Calculated properties

r2SCAN+D3(BJ) gives SnS2 (R-3m, No. 166) a minimum optical phonon frequency ω_min at the Γ point (imaginary modes negative) of 22.93 cm^-1.

HSE06 predicts that Cs2NaCdF6 (Fm-3m, No. 225) (at 4 GPa) has a minimum optical phonon frequency ω_min at the Γ point (imaginary modes negative) of -107.3 cm^-1.

r2SCAN+D3(BJ)-ATM gives SrAgSCl (P4/nmm) (+2.4% uniaxial strain along [001], other dimensions held) a minimum optical phonon frequency ω_min at the Γ point (imaginary modes negative) of 38.71 cm^-1, an ε∞ (isotropic average) of 5.057 and a directionally averaged long-wavelength refractive index of 2.249.

SevenNet-0 (machine-learned potential) gives Hf2ZrCu (P4/mmm, No. 123) a minimum optical phonon frequency ω_min at the Γ point (imaginary modes negative) of 71.92 cm^-1.